LDA run on ordered CdS0.625Se0.375 in No. 6, -0.5% uniaxial deformation along [001] finished: volume per atom = 25.2 Å³ per atom
r²SCAN run on Zn3HgS2Se2 in No. 8, -1.5% uniaxial deformation along [100] finished: distance from mercury to the furthest atom in its first coordination sphere = 2.634 Å, average transverse strain = 0.441 %
PBE+D3(BJ) run on BiAuBr4 in No. 65 finished: calculated energy band gap = 0.52 eV
LDA run on PbGeO2 in No. 129 finished: calculated energy band gap = 1.19 eV
GGA-PBE run on ordered Zr0.4Hf0.6N in No. 166 finished: electronic density of states near the Fermi level (within about 0.2 eV) = 0.332 states/eV per atom
TASK run on Sn4S2SeTe in Pmm2 finished: calculated min. direct gap = 0.929 eV
GGA-PBE run on Cs2AuTlI6 in P4/mmm finished: formation energy from the elements = -0.87 eV atom⁻¹
GGA-PBE run on TiVC2 in R-3m, +2% biaxial strain in the (11-20) plane finished: electronic density of states near the Fermi level (within about 0.2 eV) = 0.449 states/eV per atom, average electron speed at the Fermi level = 3.838 10⁵ m/s, strain energy per atom = 13.88 meV/atom, average in-plane stress (tensile positive) = 11.29 GPa
GGA-PBE run on Cd2SeTe in P3m1, -1.5% biaxial strain in the (0001) plane finished: lattice parameter along the a axis = 4.450 Å, lattice parameter c = 7.481 Å, calculated density = 5.584 g/cc, average nearest-neighbor distance ⟨d_NN⟩ = 2.712 Å, shortest Cd–X distance (X in the first shell) = 2.672 Å, distance from cadmium to the furthest atom in its first coordination sphere = 2.851 Å
PET-MAD-S 1.6 (machine-learned potential) run on AlPdCuAg in No. 216 finished: G_VRH = 27.77 GPa, Young's modulus (Voigt–Reuss–Hill average) = 77.86 GPa, C11 = 135.3 GPa, C12 = 130.5 GPa, C44 = 81.49 GPa, VRH Poisson's ratio = 0.402
EAM (force field) run on Pd5PtFe6 in No. 123 finished: volume per atom = 13.3 Å³ per atom
GGA-PBE run on CuAu-I ordered In0.5Ga0.5As in No. 115 finished: volume per atom = 26.6 Å³ per atom